DFT results

DFT-r2SCAN run on Ru4RhNi3 [Imm2] finished: density of states within about 0.4 eV of the Fermi level = 1.276 states/eV per atom
DFT-HSE06 run on BaAuO2 [C2/m] finished: density of states within about 0.4 eV of the Fermi level = 1.057 states/eV per atom
TM run on Ba2Mg6Ga3 [P31m], neutral magnesium-on-barium antisite defect (Mg_{Ba}), 33-atom supercell (remark: doubtful: the cell's symmetry or starting geometry may have kept it from a lower structure) finished: density of states within about 0.4 eV of the Fermi level = 0.625 states/eV per atom
DFT-r2SCAN run on Pd3Ge [Pnma] finished: density of states within about 0.4 eV of the Fermi level = 0.283 states/eV per atom